We ran r2SCAN+rVV10 on the (101) surface of Be4Sb2Te3 (I41/amd) and found that its E_vac − EF is 5.06 eV.
When rhombohedral Fe16 Hf3 Sc4 Zr1 (R3m, No. 160) is calculated with DFT (r2SCAN), the net magnetization is 1.17 μB per atom.
When a (0001) slab of rhombohedral Ba1 O2 Y1 (R-3m, No. 166) is calculated with r2SCAN+rVV10, the surface energy γ is 0.82 J/m2.
We ran DFT (r2SCAN) on ScInTe3 (Pnma) and found that its volume per atom is 35.4 Å³ per atom.